ωB97X-D3(BJ) run on transition state of the gas-phase silylation Cu(P(CH3)3)(acac) + Si2H6 → Cu(P(CH3)3)(SiH3) + SiH3OC(CH3)(CHC(CH3)(O)), singlet path; acac: acetylacetonate finished: Cu···O separation in the bond undergoing cleavage = 2.13 angstrom, MBO of the breaking Cu–O bond = 0.35, d(Si–Si) of the breaking bond = 2.81 angstrom, Si-Si Mayer bond order (breaking bond) = 0.36, Cu···Si separation in the nascent bond = 2.33 angstrom, Mayer's bond order for the nascent copper-silicon bond = 0.72